Computed values

Q: What does r²SCAN+rVV10 give for intermetallic Zr2AgIn [P4/mmm, tetragonal]?
A: The formation energy is -0.24 eV/atom.

Task: estimate the r²SCAN result for Cs4Cu4SeTe3 [Cm, monoclinic] (uniaxial strain ∥ [100]: -3%).
Answer: energy relative to the unstrained cell 1.941 meV/atom and uniaxial stress, positive in tension -0.493 GPa

Task: estimate the WC result for intermetallic LaZr2Ir2 [I4/mmm, tetragonal].
Answer: density of states within about 0.2 eV of the Fermi level 0.732 states/eV per atom

Task: estimate the HSE06 result for the cobalt silver indium selenide CoAgInSe3 [Cm, monoclinic] (remark: not the ground state).
Answer: calculated band gap 1.04 eV